- Bi<sub>2</sub>Sb<sub>2</sub>Te<sub>3</sub>Se<sub>3</sub>, nanosheet: LAK ionization potential (IP) 5.36 eV
- ordered Mg<sub>0.5</sub>Zn<sub>0.5</sub>Cl<sub>2</sub> (space group C2/m), nanosheet, 2 layers: PBE0@PBE ionization potential (IP) 9.35 eV
- GeBiSbTeSe3, 2D form: PBEsol (remark: doubtful) ionization potential (IP) 5.67 eV
- In2AlAs3 (space group I-4m2), (100) surface, 10.5 Å film: r²SCAN+D3(BJ) ionization potential (IP) 5.20 eV
- stishovite (silica), (001)-oriented surface, 5.4 Å film: PBEsol ionization potential (IP) 7.96 eV; vs experiment: SiO2 (amorphous): ionisation energy = 9.4 eV
- GeBi<sub>2</sub>Te<sub>4</sub> (space group R3m), nanosheet, 1 layer: rev-vdW-DF2 (remark: doubtful) ionization potential (IP) 4.80 eV
- β-gallium nitride(110) surface, 6.4 Å film: PW91 ionization potential (IP) 5.86 eV; vs experiment: GaN (P63mc): ionisation energy = 7.5 eV (p-type; sum of electron affinity and band gap)
- ordered Ge<sub>0.5</sub>Si<sub>0.5</sub>O<sub>2</sub>(110) surface (space group C222<sub>1</sub>), 15.2 Å film: PBE ionization potential (IP) 8.22 eV
- WSSe (space group Pm), nanosheet, 4 layers: r²SCAN+D3(BJ)-ATM (remark: doubtful) ionization potential (IP) 4.48 eV
- MgCd2SeTe2 (space group P3m1), (11-20) surface, 4.5 Å film: HSE06@PBE ionization potential (IP) 6.17 eV
- InP (indium phosphide), (110)-oriented film, about 8 Å thick, with Sb for the outermost P: r2SCAN ionization potential (IP) 4.43 eV
- BiSb (bismuth antimonide) (space group R3m), (11-20)-oriented surface, 13.3 Å film: rSCAN ionization potential (IP) 4.62 eV
- 1T-tin disulfide, nanosheet, 1 layer: r²SCAN+D3(BJ) ionization potential (IP) 7.08 eV; vs experiment: SnS2 (P-3m1): ionisation energy = 6.54 eV
- InSb2Se4Br, sheet: rev-vdW-DF2 ionization potential (IP) 5.76 eV
- PtS<sub>2</sub> (platinum disulfide) (space group P-3m1), nanosheet, 3 layers: SCAN ionization potential (IP) 5.62 eV
- In<sub>2</sub>GaAlAs<sub>4</sub>(010) surface (space group Cm), 6.3 Å film: LAK ionization potential (IP) 5.33 eV